Simulation summary

When 3R-TaS2 (space group R3m) is calculated with HSE06+D3(BJ), the density of states within about 0.2 eV of the Fermi level is 0.586 states/eV per atom and the mean Fermi velocity is 3.486 10⁵ m/s.